DFT results

The (1 0 0) surface of CaMn2NP (Cmcm, No. 63) (3.6 Å thick) was studied in r²SCAN, where its work function Φ equals 3.19 eV.

The (1 1 0) surface of CaMgYZn (P4mm, No. 99) (7.6 Å thick) was studied in HSE, where its work function Φ equals 3.17 eV.

The (1 1 0) surface of ScTi2Fe3 (P4/mmm, No. 123) (12.5 Å thick) was studied in optPBE-vdW, where its work function Φ equals 4.28 eV.

The (1 0 0) surface of Y5CS5 (C2/m, No. 12) (11.5 Å thick) was studied in GGA-PBEsol, where its work function Φ equals 3.51 eV.

The (1 1 0) surface of Li2ZnSi (F-43m, No. 216) (8.5 Å thick) was studied in GGA-PBEsol, where its work function Φ equals 3.16 eV.

A (001) film of Hf2IrPd (about 9 Å thick (on the ordered crystal's own axes), with Ni for the outermost Ir) was studied in HSE, where its work function Φ equals 3.86 eV.

Within GGA-PBEsol, the (10-11) surface of Ca4Se3 (R-3m) (10.6 Å film) (remark: doubtful: the cells may differ in a second way, such as a distortion that only some of them made, so their differences needn't come from the stated change) is found to have a work function Φ of 3.76 eV.

Within GGA-PBEsol, the (100) surface of SrRuAgP (P4/nmm) (4.0 Å film) is found to have a work function Φ of 3.99 eV.

The (10-10) surface of Zr3FeAl3Si2 (P-62m, No. 189) (17.1 Å thick) was studied in GGA-PBEsol, where its work function Φ equals 3.65 eV.

Within GGA-PBEsol, the (100) surface of Co5Ag3 (Imm2) (6.6 Å film) is found to have a work function Φ of 4.44 eV.

The (100) surface of Mg2Au2Ag3 (C2/m) (13.2 Å film) was studied in MS0, where its work function Φ equals 3.63 eV.

The (0001) surface of Mn3Co (P63/mmc, No. 194) (3.9 Å thick) was studied in LDA, where its work function Φ equals 5.30 eV.

A slab cut parallel to the (101) plane of Lu2BiO2 (around 7 Å in thickness, indices relative to the ordered structure's axes, outermost Lu exchanged for Y) was studied in HSE (remark: doubtful), where its work function Φ equals 2.55 eV.

The (11-20) surface of CaZnGe (P-6m2, No. 187) (4.2 Å thick) was studied in LDA, where its work function Φ equals 2.97 eV.

The (0 0 1) surface of LaRhBN (P4/nmm, No. 129) (14.9 Å thick) was studied in r²SCAN+SOC, where its work function Φ equals 1.75 eV.

Within r²SCAN+SOC, the (0 1 0) surface of TiV2WN2 (Imm2, No. 44) (4.2 Å thick) is found to have a work function Φ of 3.70 eV.